Simulation summary

| formula | symmetry | system | experiment | theory | remark | result |
|---|---|---|---|---|---|---|
| rock-salt LiCl | - | (110) slab, 3.6 Å thick | - | HSE06@PBE | - | ionization potential (IP) 8.0 eV |
| cristobalite SiO2 | P41212 | (001) slab, 5.2 Å thick | bulk SiO2 (amorphous, fused silica): band gap 8.9 eV | LDA | - | calculated band gap 3.8 eV |
| Ru2LaAs2 | I4/mmm | (100) slab, 8.4 Å thick | - | PBEsol | - | mean distance to the closest neighbouring atom 2.522 Å; distance between the top and bottom atomic planes of the slab 6.671 Å; min. internuclear distance 2.347 Å |
| ordered Hf0.75Zr0.25O2 | Pmm2 | In on the Hf site (site 1 of 2), 1-in-6 replacement | - | PBEsol | doubtful | energy of substitution 8.0 eV |
| PdPtSi2 | Pmn21 | (010) slab, 16.6 Å thick | - | LDA | - | surface energy 1.9 J/m² |
| BiTe | P-3m1 | In on the Bi site (site 1 of 3), 1-in-18 replacement | - | PET-OMat-S (machine-learned potential) | doubtful: it includes the strain energy of another functional's geometry | energy of substitution -0.1 eV |
| Nb4V2C3N3 | C2/m | (100) surface, 9.1 Å film | - | PBE | - | workfunction 3.9 eV |
| MgBaSi | P4/nmm | (100) slab, 11.5 Å thick | - | r²SCAN | - | density of states within about 0.2 eV of the Fermi energy 0.181 states/eV per atom |
| Mo6TaTi | P4/mmm | Zr on the Ti site, 1-in-4 replacement | - | PBE | - | energy of substitution 0.6 eV |
| BaNCSCl | P21/m | (010) slab, 7.0 Å thick | - | HSE06@PBE | - | calculated minimum direct band gap 5.088 eV |
| ordered Hf0.5Ti0.5Si2 | F222 | (110) slab, 8.5 Å thick | - | PBEsol | - | density of states within about 0.2 eV of the Fermi energy 0.633 states/eV per atom |
| Nb2TaC3 | I4/mmm | (001) slab, 20.2 Å thick | - | PBE | - | mean distance to the closest neighbouring atom 2.197 Å; distance between the top and bottom atomic planes of the slab 17.99 Å; min. internuclear distance 2.086 Å |
| Al2InN3 | Cm | - | - | PET-OMat-S+D3(BJ) (machine-learned potential) | - | ΔEf -1.0 eV per atom |
| TiVSi2 | Cmmm | (010) slab, 8.4 Å thick | - | LDA | - | workfunction 4.2 eV |
| Cu3TaSe2S2 | Cmm2 | - | - | HSEsol | - | calculated band gap 2.6 eV |
| β-MnNi | - | (110) slab, 6.1 Å thick | - | PBEsol | - | workfunction 4.7 eV |
| Ni3Pd2 | C2/m | - | - | EAM (force field) | - | atomic volume 13 Å³/atom |
| GaBNP | Pmn21 | - | - | PET-OMat-S (machine-learned potential) | - | G_Hill 117.0 GPa; E_Hill 279.0 GPa; Hill-averaged Poisson ratio 0.193; empirically predicted hardness HV 17.66 GPa; speed of sound (longitudinal, polycrystalline) 8.379 km/s; polycrystalline transverse sound velocity 5.169 km/s |
| monoclinic HfO2 | P21/c | (001) surface, 7.8 Å film | HfO2 (phase not stated): electron affinity 2.5 eV | LDA | - | electron affinity (EA) 3.4 eV |
| FeBC | P63mc | (10-10) slab, 4.7 Å thick | - | PBE | - | surface energy 1.6 J/m² |
| Al3InGa2N6 | P1 | Mn substituting for Al (site 2 of 3), 1 in 9 | - | HSEsol | - | calculated energy gap between occupied and unoccupied states 1.612 eV; net magnetic moment of the simulation cell (spin only) 4 μ_B; maximum site-projected spin moment 3.265 μ_B |
| TaNbAl6 | C2/m | (010) surface, 5.8 Å film | - | PBE | - | workfunction 4.4 eV |
| K2TaSbO6 | Fm-3m | - | - | optB88-vdW | - | calculated max. energy gap near EF 2.627 eV; calculated energy gap between occupied and unoccupied states 2.627 eV |
| CdHgBeZnS4 | Cm | - | - | PET-OMat-S+D3(BJ) (machine-learned potential) | - | atomic volume 21 Å³/atom |